The reaction TiCl4 → TiCl3* + Cl* at a full inhibitor layer of acetic acid (bound by AcOH → C2H3O2* + ½ H2; 7.6 per nm²) on bare Ru(0001) (1.57 nm² cell) was studied in r2SCAN+rVV10 (remark: the inhibitors move aside, over an unknown barrier), where its Bader atomic charge of the Ru atom taking part in the reaction, at the transition state equals 0.15 e, its Bader atomic charge of the Ti atom taking part in the reaction, at the transition state equals 2.04 e and its Bader atomic charge of the Cl atom taking part in the reaction, at the transition state equals -0.58 e.